First-principles data

compound & space group & case & functional & remark & result \\
\hline
TaW on top of a-Al2O3 & - & - & r²SCAN with HSE06 band edges & a learned potential made the glass; doubtful & φBp 4.62 eV \\
orthorhombic Sr3P4(010)/orthorhombic GeSe(100) & - & - & r²SCAN+rVV10 & - & separation work 0.639 J/m2; minimum atom–atom distance between film and substrate 2.49 Å; interfacial dipole -1.29 eV \\
trigonal CaI2(0001)/cubic Si(110), fit 2 & - & - & r²SCAN+rVV10 & - & separation work 0.193 J/m2; minimum atom–atom distance between film and substrate 3.89 Å; interfacial dipole -0.266 eV \\
cubic PbTe(110)/tetragonal SnO2(100) heterointerface, fit 3 & - & - & r²SCAN+rVV10 with HSE06 band edges & - & VBM of PbTe relative to SnO2 3.07 eV; CBM of PbTe relative to SnO2 0.598 eV \\
rhombohedral CaCN2(11-20)/trigonal CaMg2N2(0001) heterointerface & - & - & r²SCAN+rVV10 with HSE06 band edges & - & VBM of CaCN2 relative to CaMg2N2 -1.60 eV; CBM of CaCN2 relative to CaMg2N2 -0.0517 eV \\
Li on CdS(0001) & - & - & r²SCAN with HSE06 band edges & this method failed a lab check: a barrier's change between two contacts on one III–V crystal; this method failed a lab check: a barrier's change between two nitrides or other such compounds on Si or Ge & φBn -0.292 eV; φBp 2.45 eV \\
tetragonal Zn3P2(101)/cubic Li2S(111) & - & - & r²SCAN+rVV10 & - & separation work 0.892 J/m2; minimum atom–atom distance between film and substrate 2.44 Å; interfacial dipole 2.09 eV \\
interface of Zn0.625Cd0.375S0.5625Se0.4375 with GaP0.3125As0.6875, (110) orientation, at the in-plane lattice constant of GaAs & - & - & HSE06 + SOC & - & VBM of Zn0.625Cd0.375S0.5625Se0.4375 relative to GaP0.3125As0.6875 -1.07 eV; computed band gap Eg of Zn0.625Cd0.375S0.5625Se0.4375 2.27 eV; computed band gap Eg of GaP0.3125As0.6875 1.50 eV \\
P42/mmc PtS(110) on P42/mnm SnO2(100) & - & - & r²SCAN+rVV10 with HSE06 band edges & - & VBM of PtS relative to SnO2 2.39 eV; CBM of PtS relative to SnO2 1.10 eV \\
Im-3m Ta(100) on Fm-3m BaTe(100) & - & - & r²SCAN+rVV10 with HSE06 band edges & this method failed a lab check: a barrier's change between two metals on one substrate & φBn 0.116 eV; φBp 1.93 eV \\
Cu(111) bonded to Mg2SiO4(100) (olivine structure) & - & - & r²SCAN+rVV10 & this method failed a lab check: a work of adhesion's change between two substrates & ideal work of separation (W_sep) 0.840 J/m2; adhesion energy Wad (capped at twice the metal's surface energy) 0.843 J/m2; contact angle 123 ° \\
tetragonal Ta2Ni(110)/hexagonal Na3P(10-10) & - & - & r²SCAN+rVV10 & - & minimum atom–atom distance between film and substrate 2.52 Å; interfacial dipole 2.56 eV \\
Fm-3m RbBr(100) on R-3c AlF3(01-12) & - & - & r²SCAN+rVV10 & - & separation work 0.422 J/m2; minimum atom–atom distance between film and substrate 2.50 Å; interfacial dipole -3.77 eV \\
hexagonal MoSe2(0001)/cubic CaO(100) heterointerface & - & - & r²SCAN+rVV10 with HSE06 band edges & - & VBM of MoSe2 relative to CaO 0.187 eV; CBM of MoSe2 relative to CaO -3.72 eV \\
(110) tetragonal ordered InSb0.5P0.5 surface & I-42d & - & r²SCAN+rVV10 & - & E_vac − E_VBM 5.08 eV \\
tetragonal BaTiO3(100)/tetragonal GeO2(100) & - & - & r²SCAN+rVV10 & - & separation work 1.18 J/m2; minimum atom–atom distance between film and substrate 1.81 Å; interfacial dipole -1.30 eV \\
BiITe on PtSSe & - & - & r²SCAN+rVV10 & - & areal binding energy 13.2 meV/Å^2; interlayer separation 3.59 Å; interfacial dipole -0.0679 eV \\
Ruddlesden-Popper Ba2ZrS4(001)/monoclinic ScTaO4(010) heterointerface & - & - & r²SCAN+rVV10 with HSE06 band edges & - & VBM of Ba2ZrS4 relative to ScTaO4 2.19 eV; CBM of Ba2ZrS4 relative to ScTaO4 -2.24 eV \\
cubic AlP(111)A/monoclinic Te2O5(100), fit 2 & - & - & r²SCAN+rVV10 & - & separation work 3.16 J/m2; minimum atom–atom distance between film and substrate 1.52 Å; interfacial dipole -1.67 eV \\
half-Heusler ThNiSn(110)/cubic Cu3NbSe4(110) & - & - & r²SCAN+rVV10 & - & separation work 1.51 J/m2; minimum atom–atom distance between film and substrate 2.47 Å; interfacial dipole -1.91 eV \\
Au(001) bonded to Sc2Si2O7(110) (thortveitite structure) & - & - & r²SCAN+rVV10 & - & interface spacing 2.34 Å \\
(0001) rhombohedral ordered Ba0.5Sr0.5Pb3 surface & R-3m & - & r2SCAN & - & surface energy 0.36 J/m2 \\
(100) orthorhombic La3AlGe surface & Pmc2_1 & - & r2SCAN & - & surface energy 0.97 J/m2 \\
Pm-3m PrCd(100) on Fd-3m ZnGa2O4(100) & - & - & r²SCAN+rVV10 with HSE06 band edges & this method failed a lab check: a barrier's change between two metals on one substrate; 4f levels left out & φBn 0.244 eV; φBp 4.18 eV \\
vertical WTeS/W0.25Mo0.75Te2 heterostructure of monolayers & - & - & r²SCAN+rVV10 with HSE06 band edges & this method failed a lab check: barrier for holes & VBM of W0.25Mo0.75Te2 relative to WTeS 0.946 eV \\
cubic Mg3Al & Pm-3m & - & r2SCAN & - & density 2.01 g/cm³; decomposition energy (negative if stable) 24 meV atom⁻¹; cohesive energy (E_coh) 2.17 eV atom⁻¹; density of states at the Fermi energy 0.37 per eV per atom \\
B2 TbMg(110)/post-perovskite CaPtO3(110) & - & - & r²SCAN+rVV10 & this method failed a lab check: work of separation & separation work 6.43 J/m2 \\
(116) tetragonal MnNi2 surface & I4_1/amd & - & r2SCAN & - & surface energy 2.11 J/m2 \\
antifluorite Na2O(111)/hexagonal MoTe2(0001) heterointerface & - & - & r²SCAN+rVV10 with HSE06 band edges & - & VBM of Na2O relative to MoTe2 -0.111 eV; CBM of Na2O relative to MoTe2 2.27 eV \\
PdBi2/MoSi2N4 monolayer & - & - & r²SCAN+rVV10 & - & rigid work of separation 0.308 J/m2; interface distance d 3.62 Å; contact work function 3.85 eV; vacuum level shift on adding the 2D layer -0.205 eV \\
hexagonal TaSi2(0001)/hexagonal MoS2(0001) & - & - & r²SCAN+rVV10 & this method failed a lab check: work of separation & separation work 0.803 J/m2 \\
LiNi4Zn8 & I4/mmm & (100) surface, no spin & r2SCAN & - & surface energy 1.33 J/m2 \\